Simulation summary

Task: estimate the r2SCAN result for AgNbO$_{3}$ (#204).
Answer: density 6.82 g/cm^3, energy above the convex hull of competing phases 24 meV/atom and cohesive energy 5.64 eV per atom
In the lab, AgNbO3 (phase not stated) shows a density of 6.8 g/cm³ (theoretical (X-ray) density).

Q: What does r2SCAN give for Cu$_{2}$MgO$_{4}$ (#84)?
A: The magnetization M is 0.00 Bohr magnetons per atom.

Task: estimate the PBE result for Re$_{2}$Be$_{3}$B (#194).
Answer: density 11.99 g/cm^3, energy above the convex hull of competing phases 179 meV/atom, cohesive energy 5.73 eV per atom and N(E$_{F}$) 0.36 per eV per atom

Task: estimate the r2SCAN result for NbNiAs2 (Pnma).
Answer: E$_{f}$ -0.38 eV per atom

Task: estimate the PBEsol, quasi-harmonic to first order result for CaAlSiN3 (Cc).
Answer: average linear thermal expansion coefficient at room temperature (PBEsol) 4.2 ppm/°C, linear thermal expansivity α averaged from 300 K to 1000 K using the PBEsol functional 5.9 ppm/°C and PBEsol Grüneisen parameter γ at room temperature 0.94

Task: estimate the HSE06 result for ordered Te$_{3}$BrCl (#2).
Answer: calculated minimum direct band gap 1.37 eV

Q: What does r2SCAN give for Li$_{3}$Ca$_{4}$Y$_{2}$Al$_{9}$ (#166)?
A: The density is 2.61 g/cm^3, the energy above the convex hull of competing phases is 32 meV/atom, the cohesive energy is 3.30 eV per atom and the N(E$_{F}$) is 0.53 per eV per atom.

Task: estimate the r²SCANh result for CuScS$_{2}$ (#156).
Answer: E$_{f}$ -1.55 eV per atom

Q: What does r2SCAN give for NaSe (P63/mmc)?
A: The magnetization M is 0.00 Bohr magnetons per atom.

Q: What does r2SCAN give for LiSO$_{3}$F (#173)?
A: The E$_{f}$ is -1.89 eV per atom.

Task: estimate the r2SCAN result for SrCo$_{2}$As$_{2}$ (#139).
Answer: density 6.47 g/cm^3, energy above the convex hull of competing phases -8 meV/atom, cohesive energy 4.01 eV per atom and N(E$_{F}$) 0.55 per eV per atom

Q: What does r²SCAN+U give for KCr$_{2}$F$_{6}$ (#15)?
A: The magnetization M is 0.00 Bohr magnetons per atom.

Q: What does r2SCAN give for beta-LiAlH$_{4}$?
A: The density is 1.18 g/cm^3, the energy above the convex hull of competing phases is 35 meV/atom and the cohesive energy is 2.61 eV per atom.
Measurements on LiAlH4 (P21/c) find a density of 917 kg/m³, or 0.917 g/cm³ (298 K) and a cohesive energy of 1472.7 kJ/mol (298 K).

Task: estimate the DD-r²SCANH with spin-orbit coupling result for Ca3TeO6 (R-3).
Answer: smallest vertical gap relative to the band gap E$_{g}$, both from DD-r2SCANH 0.31 eV

Q: What does r²SCAN+D4 give for ZnGe$_{2}$I$_{6}$ (#6)?
A: The density is 4.91 g/cm^3 and the energy above the convex hull of competing phases is 49 meV/atom.

Task: estimate the HSEsol result for PMCA Cu$_{2}$ZnGeSe$_{4}$.
Answer: calculated energy gap 0.25 eV
Experiment gives Cu2ZnGeSe4 (phase not stated) a band gap of 1.57 eV (300 K, direct, average or recommended value).

Task: estimate the r2SCAN result for Cs$_{2}$AgPdCl$_{5}$ (#123).
Answer: density 4.04 g/cm^3, energy above the convex hull of competing phases -13 meV/atom and cohesive energy 3.09 eV per atom

Q: What does r2SCAN give for double perovskite LiBa$_{2}$IO$_{6}$?
A: The density is 6.08 g/cm^3, the energy above the convex hull of competing phases is -43 meV/atom and the cohesive energy is 4.42 eV per atom.

Task: estimate the r²SCAN+rVV10 result for Cs$_{2}$LiSbF$_{6}$ (#129).
Answer: magnetization M 0.00 Bohr magnetons per atom

Task: estimate the r²SCAN+rVV10 fit to orders result for Cu2MnTe2 (R-3m) (transition: Néel).
Answer: paramagnetic Curie temperature θ$_{p}$ by total-energy mapping of magnetic orders -1954 K

Q: What does r2SCAN give for BaPd$_{2}$Zn (#166)?
A: The E$_{f}$ is -0.61 eV per atom.

Q: What does r2SCAN give for Li$_{5}$Sn (#63)?
A: The E$_{f}$ is -0.32 eV per atom.

Q: What does r²SCAN+rVV10 give for Tl$_{2}$Cd$_{3}$Te$_{4}$ (#164)?
A: The K$_{0}$ is 29 GPa.

Q: What does r²SCAN+rVV10 give for CsHgGaF$_{6}$ (#47)?
A: The rigidity modulus is 15 GPa and the modulus of elasticity in tension is 41 GPa.